First-principles data

Sr5V3O13 (P63/m); HSE06; computed least direct gap 3.49 eV
Ba2Sr6LaAsS8 (P42/mnm), neutral missing S atom (VS); r²SCAN+rVV10; change of the net moment by a vacancy 0.96 μB